Simulation summary

At the rVV10 level, SbS₂ (C2/m) (+0.5% biaxial strain in the (001) plane) shows a theoretical band gap of 0.74 eV. In the lab, unstrained Mg2Cu (Fddd) shows a band gap of 0 eV (metallic, no gap). At the AM05 level, Mg₂Cu (P6₃/mmc) (on the lattice of Mg2Pd) shows a theoretical band gap of 0.00 eV. At the HSE06 level, TiHg (P4/nmm) shows a theoretical band gap of 0.00 eV. At the DSH+SOC level, Ba2Lu2O5 (P4/mmm) shows a theoretical band gap of 4.70 eV. According to HSE06+D3(BJ), TiZrSSe3 (P3m1) (on the lattice of TiMoSSe3) has a theoretical band gap of 0.00 eV. At the vdW-DF-cx level, CdZn2S3 (I-4m2) (-1.5% biaxial strain in the (001) plane) shows a theoretical band gap of 1.69 eV. According to LDA, TaNi₂Al₃ (P4/mmm) has a theoretical band gap of 0.00 eV. At the PBEsol+D3(BJ) level, SiS₂ (Pna2₁) shows a theoretical band gap of 3.04 eV. According to B3LYP, Ag₂InGaGeO₆ (C2) has a theoretical band gap of 2.41 eV. At the HSE06 level, YAlPAs (R3m) shows a theoretical band gap of 1.78 eV. At the HSE06 level, NbRu₂ (I4/mmm) (on the lattice of MoRu2) shows a theoretical band gap of 0.00 eV. According to AM05, V₂MoCr (Cmmm) has a theoretical band gap of 0.00 eV. In the lab, unstrained AuAl2 (Fm-3m) shows a band gap of 0 eV (a metal, no gap). According to MN12-SX, purple gold (AuAl₂) (+2.4% biaxial strain in the (001) plane, other dimensions held) has a theoretical band gap of 0.00 eV. According to HSE06, KInMo2O8 (P-3m1) has a theoretical band gap of 5.68 eV. Experimentally, unstrained CdS (P63mc) has a band gap of 2.41 eV. At the r2SCAN level, CdS (P4₂/mnm) (-1.2% uniaxial strain along [110]) shows a theoretical band gap of 1.70 eV. At the WC level, Pt5Cu (P4/mmm) shows a theoretical band gap of 0.00 eV. At the HSE06+D3(BJ) level, ZrTiSnTe6 (P3m1) shows a theoretical band gap of 0.00 eV. At the DD-r²SCANH level, CuGaCl₄ (I4̄) (-2% biaxial strain in the (001) plane) shows a theoretical band gap of 5.51 eV. Measurements on unstrained CdSe (hexagonal, P63mc) find a band gap of 1.74 eV. At the HSE06 level, rock-salt CdSe (-1.2% biaxial strain in the (110) plane) (remark: doubtful) shows a theoretical band gap of 0.49 eV. At the HSEsol level, Nb2CuGe (P4/mmm) shows a theoretical band gap of 0.00 eV. According to rMS-RPBEl, Zr₃Cu₂AuAl₃ (P6̄2m) has a theoretical band gap of 0.00 eV. At the DSH+SOC level, Al₂S₂BrI (Pmm2) shows a theoretical band gap of 3.28 eV. According to LAK, BaNiO₃ (Pm3̄m) has a theoretical band gap of 0.00 eV. At the AM05 level, Ag₂TeI₄ (I4/m) (+1.6% biaxial strain in the (100) plane) shows a theoretical band gap of 1.50 eV. At the HSE06 level, Ba₂MnTeO₆ (Fm3̄m) (remark: not the ground state) shows a theoretical band gap of 2.31 eV. According to HSE06, Gd3Cu2AgO6 (C2/m) has a theoretical band gap of 3.73 eV. At the OFR2 level, W₂IrPt (Cmmm) shows a theoretical band gap of 0.00 eV. At the r²SCAN0 level, ordered InAs₀.₈Sb₀.₂ (R3m) shows a theoretical band gap of 0.69 eV. In the lab, unstrained ZnIn2Se4 (defect chalcopyrite, I-4) shows a band gap of 1.82 eV (298 K). According to HSE06, ZnIn₂Se₄ (P4̄2m) (-2% biaxial strain in the (001) plane) has a theoretical band gap of 1.88 eV. According to GW (G₀W₀@r²SCAN), CuNiGe₃O₈ (Cm) (-0.75% biaxial strain in the (100) plane) has a theoretical band gap of 3.64 eV. At the TPSS level, TiAuAl (P6₃/mmc) shows a theoretical band gap of 0.00 eV. According to PBEsol+DMFT, Zr₂NiSb (Amm2) has a theoretical band gap of 0.00 eV.